Task: estimate the N12 result for ordered InP₀.₅Sb₀.₅(1 1 0) surface (Amm2) (9.1 Å thick layer).
Answer: calculated band gap 0.00 eV

Q: What does M08-HX give for YIn₂N₃ (Immm)?
A: The calculated band gap is 4.18 eV.

Q: What does MS1 give for Ta₂Mo₂Si₂BC₅ (P3m1) (two solute atoms far from each other) (remark: doubtful: it includes the strain energy of another functional's geometry)?
A: The interaction energy of the pair (negative for attraction) is 0.394 eV.

Q: What does r²SCAN give for a neutral I-site vacancy (VI) (next to 4 Na and 2 Rb) in ordered Rb₀.₂Na₀.₈I (C2/m) (supercell size: 30 atoms, reference: pure elements)?
A: The formation energy is 3.96 eV.

Task: estimate the MACE-MPA-0 (machine-learned potential) result for a P atom occupying a N lattice site (PN) (site 1 of 3) in Ta₂Nb₄CN₅ (P-6m2) (1/20 substitution).
Answer: substitution energy 2.52 eV

Q: What does r2SCAN+D3(BJ) give for AgHg₂AlTe₄ (I-42m) (remark: doubtful)?
A: The mean electronic relative permittivity is 10.52 and the long-wavelength refractive index (mean over directions) is 3.243.

Q: What does DFT-LDA give for gamma-TeO₂(1 0 0) surface (10.7 Å thick layer)?
A: The electron affinity is 4.19 eV.

Task: estimate the r2SCAN+D3(BJ) result for a N atom occupying a S lattice site (NS) (site 1 of 3) in PdNb₂S₆ (C2/m) (1/18 substitution).
Answer: substitution energy 2.42 eV

Task: estimate the HSE result for a Zn atom occupying a vanadium lattice site (Zn_{V}) in D022 VAl₃ (1/9 substitution).
Answer: density of states within about 0.4 eV of the Fermi level 0.173 states/eV per atom

Task: estimate the GGA-PBEsol result for Co₇Rh (Imm2).
Answer: net magnetic moment 1.47 μB per atom

Q: What does GGA-PBEsol give for MoP(1 1 0) surface (I4₁md) (4.5 Å thick layer)?
A: The surface energy is 2.26 J/m².

Q: What does r2SCAN+SOC give for a neutral In-site vacancy (VIn) (site 3 of 4) in IrIn₅ (Pmma) (supercell of 24 atoms)?
A: The density of states within about 0.4 eV of the Fermi level is 0.402 states/eV per atom.

Task: estimate the PET-OMAD-S (machine-learned potential) result for Mg₄Ga₂N (I4₁/amd).
Answer: bulk modulus 64 GPa

Q: What does rev-vdW-DF2 give for PtTa₂Te₆ (P-1)?
A: The density of states within about 0.4 eV of the Fermi level is 0.480 states/eV per atom.

Task: estimate the SOGGA result for Ca₂Pd₄AlGe₃ (P-4m2).
Answer: density of states within about 0.4 eV of the Fermi level 0.526 states/eV per atom

Task: estimate the GGA-PBEsol result for a neutral Nb-site vacancy (VNb) (site 1 of 3) in ordered Ta₀.₅Nb₁.₅C (Pmn2₁) (supercell of 24 atoms).
Answer: density of states within about 0.4 eV of the Fermi level 0.546 states/eV per atom

Q: What does BEEF-vdW give for the neutral H interstitial (Hᵢ) in MgY₂Sn₉ (P4/mmm) (supercell of 24 atoms)?
A: The density of states within about 0.4 eV of the Fermi level is 0.485 states/eV per atom.

Task: estimate the MACE-MPA-0 (machine-learned potential) result for a Zr atom occupying a Nb lattice site (ZrNb) in Nb₃Mo₅ (Im-3m) (1/12 substitution).
Answer: substitution energy 0.44 eV

Q: What does r2SCAN+SOC give for the neutral N interstitial (Nᵢ) in V₅Mo₄ (I4/mmm) (molybdenum-rich, 27 atoms/cell) (remark: doubtful: it includes the strain energy of another functional's geometry)?
A: The formation energy is -2.34 eV.

Q: What does PET-OMat-S (machine-learned potential) give for ordered Ta₁.₅Nb₀.₅Mo(1 1 0) surface (P4/mmm) (9.1 Å thick layer)?
A: The surface energy is 2.40 J/m².

Task: estimate the HSEsol result for YZr₂Zn (P4mm).
Answer: density of states within about 0.4 eV of the Fermi level 0.797 states/eV per atom

Task: estimate the AM05 result for CaAuSb(11-20) surface (P6₃mc) (4.6 Å thick layer).
Answer: surface energy 0.89 J/m²

Task: estimate the HSE result for a K atom occupying a Ba lattice site (KBa) (5-fold site) in Ba₅Al₆ (P-6m2) (1/15 substitution).
Answer: density of states within about 0.4 eV of the Fermi level 0.536 states/eV per atom

Q: What does SevenNet-0 (machine-learned potential) give for Co₂Ag(10-10) surface (P-3m1) (9.1 Å thick layer)?
A: The surface energy is 1.01 J/m².